a free-standing (101) film of 5 cation layers cut from tetragonal (P42/nmc) HfO2, indexed on a 3.6 × 3.6 × 5.2 Å cell, with 2 × (O replaced by NH) on each face per 45 Å² cell by r2SCAN on r2SCAN+rVV10 geometries (remark: not checked against measurements; it may have no barrier to the lower form; only metastable) -> surface formation energy (mean of both faces, relative to the crystal and free NH3 and H2O at 0 K) 2.02 J m-2, energy with respect to the bulk monoclinic (P21/c) phase and isolated NH$_3$ and H$_2$O molecules at 0 K 712.4 meV per cation, energy of reaction of the bare film with NH$_3$ to release H$_2$O, per O replaced by NH (exothermic if negative) 0.989 eV
a free-standing (112) film of 12 cation layers cut from tetragonal (P42/nmc) ZrO2, indexed on a 3.6 × 3.6 × 5.2 Å cell, bare by r2SCAN on r2SCAN+rVV10 geometries (remark: not checked against measurements) -> surface formation energy (mean of both faces) 1.66 J m-2, E$_{rel}$ (reference: bulk monoclinic P21/c) 398.3 meV per cation, E(parent bulk) − E(monoclinic P21/c bulk) 79.8 meV per cation, absolute difference in E$_{vac}$ between the top and bottom surfaces 0.00 eV
free-standing ($\bar{1}$11) slab of monoclinic (P21/c) Hf$_{0.5}$Zr$_{0.5}$O$_2$ with 4 cation layers, alternating Hf and Zr planes, bare surfaces by HSE06 on r2SCAN+rVV10 geometries (remark: not checked against measurements) -> surface formation energy (mean of both faces) 1.08 J m-2, E$_{rel}$ (reference: bulk monoclinic P21/c) 370.6 meV per cation, absolute difference in E$_{vac}$ between the top and bottom surfaces 0.01 eV
VSi2 in P6222, (10-10) surface, outer planes as cut: Si2/V/Si2/Si at depths of 0.0/0.6/1.3/1.9 Å by rev-vdW-DF2 (remark: not checked against measurements) -> surface formation energy (at mid-range chemical potentials) 2.42 J m-2, surface formation energy (Si-poor limit) 2.50 J m-2, surface formation energy (Si-rich limit) 2.33 J m-2
hexagonal niobium silicide NbSi$_2$ in P6$_4$22, (10$\bar{1}$2) face, outer planes as cut: Si2/Si/NbSi/Nb at depths of 0.0/0.5/0.9/1.3 Å by optB88-vdW//rev-vdW-DF2 (remark: not checked against measurements) -> surface formation energy (at mid-range chemical potentials) 1.94 J m-2
a free-standing (11-20) film of 8 cation layers cut from wurtzite (P63mc) GaN, bare by one-shot HSE06 on r2SCAN+rVV10 orbitals and geometries (remark: not checked against measurements) -> surface formation energy (mean of both faces) 1.87 J m-2, energy referenced to the bulk hexagonal wurtzite (P63mc) crystal 418.4 meV per cation
orthorhombic rhodium silicide RhSi in Pnma, (101) face, outer planes as cut: Si/Rh2/Rh2/Si at depths of 0.0/0.2/1.9/2.2 Å, axes: 5.6 × 3.1 × 6.4 Å by optB88-vdW//rev-vdW-DF2 (remark: not checked against measurements) -> surface formation energy (at mid-range chemical potentials) 2.61 J m-2
isolated slab of 8 cation layers cleaved from bulk α-Ga$_2$O$_3$ (corundum, R$\bar{3}$c) along the (01$\bar{1}$2) plane, bare slab, Miller indices for a 5.0 × 5.0 × 13.4 Å cell by PBEsol on r2SCAN+rVV10 geometries (remark: not checked against measurements) -> surface formation energy (mean of both faces) 1.39 J m-2, energy relative to the bulk β (C2/m) phase 313.5 meV per cation, energy of the crystal that it was cut from relative to the bulk β (C2/m) phase 24.7 meV per cation, absolute difference in E$_{vac}$ between the top and bottom surfaces 0.00 eV